Calculated properties

Compound; Symmetry; Case; Theory; Remark; Result
FeCoO2; P3m1; -1.5% uniaxial strain along [0001]; DFT (PBEsol); -; "electronic DOS in a window of about ±0.4 eV centered on the Fermi energy 0.949 states/eV per atom; spin polarization near the Fermi level -76.32 %; maximum local spin moment 3.475 Bohr magnetons; strain energy 0.593 meV atom⁻¹"
TaWSe4; Pmmn; +2% uniaxial strain along [001], other dimensions held; DFT (PBEsol); doubtful; electronic DOS in a window of about ±0.4 eV centered on the Fermi energy 0.452 states/eV per atom